YHfN2(11-20) (R-3m, #166), 6.5 Å thick / DFT-HSE06 / computed bandgap energy 0.00 eV
Na2ZnPH (P21/m, #11) / r2SCAN+D3(BJ)-ATM / computed min. direct gap 2.092 eV
TiNb2Mo4Al (R-3m), Cr substituting for Mo (14-fold site), 1 in 16 / SOGGA / density of states within about 0.4 eV of the Fermi energy 0.980 states/eV per atom / DOS spin polarization near EF -1.25 % / total magnetization of the cell 0.992 μ_B / largest local magnetic moment (spin contribution) 1.082 μ_B
YSc2InN4(110) (Imma, #74), 9.2 Å thick / DFT-HSE06 / computed bandgap energy 2.28 eV
WAs2 (C2/m, #12), iron on the tungsten site (Fe_W), 1 of 12 replaced / DFT-PBEsol / substitution energy E_sub 0.24 eV
FeOBr (P2/c, #13), neutral bromine monovacancy (V_Br), 24-atom host supercell, chemical potentials taken from the elemental phases / optB88-vdW (remark: doubtful: it includes the strain energy of another functional's geometry) / E_f 2.36 eV
Ba2AgO6I (R-3), Se substituting for I, 1 in 4 / DFT-r2SCAN (remark: doubtful) / total magnetization of the cell 0.259 μ_B / largest local magnetic moment (spin contribution) 0.080 μ_B
Y2Ru4BCP2 (C2/m) / DFT-PBEsol / formation enthalpy -0.75 eV per atom